DFT results

Formula  Method  Remark  Reaction energy with each species adsorbed separately [eV]
dissociation of adsorbed SiHF into adsorbed SiH and F on Mo(321)  optB88-vdW//rev-vdW-DF2  not checked against measurements  -0.52